First-principles data

AuRbI2Br [#2] was studied in MS2 (remark: doubtful: it includes the strain energy of another functional's geometry), where its excess enthalpy over a mechanical mixture of C2/m RbAuI3 and C2/m RbAuBr3 equals 3.737 meV per atom.